DFT results

According to RPBE, a single Al adatom on Rh(111) under 3% of biaxial tension (remark: the same calculation in r2SCAN+rVV10 missed its lab check on metal adatoms; the program warned about an electronic state) has an adsorption energy from the free atom (negative if bound) of -4.134 eV.

At the r²SCAN+rVV10 level, an isolated Co adatom on Cu(111) whose top layer contains Pd at a fraction of 1/4 (remark: this method missed its lab check on metal adatoms; the added element's arrangement is assumed) shows an adsorption energy from the free atom (negative if bound) of -3.106 eV.